According to r2SCAN meta-GGA, P on Si's site next to Sn on Si's site in α-quartz SiO2 [P3221] (charge 0, C1 symmetry) has a mean distance from P to 4 O neighbours (for the defect's P) of 1.534 Å and a net spin moment of 1 μB.